DFT results

ruthenium metal (space group No. 194), foreign W atom on the (0001) crystal face, W adsorbed in an hcp hollow on the terrace, one atom per 8.1 Å of close-packed B-type step ({111}-like microfacet), unreconstructed stepped (01-19) surface, alternating A- and B-type steps, average terrace width 10.5 Å; RPBE on rescaled PBEsol geometries; atomic magnetic moment of tungsten 0.0 Bohr magnetons
rhodium metal (space group No. 225), foreign W atom on the (111) crystal face, surface: vicinal (332) (unreconstructed), step: B (close-packed, triangular microfacet), terrace width: 12.3 Å, line density: 1 W/8.0 Å of step, site: substitutional W_Rh (top layer, step foot); LDA on rescaled PBEsol geometries; atomic magnetic moment of tungsten 0.0 Bohr magnetons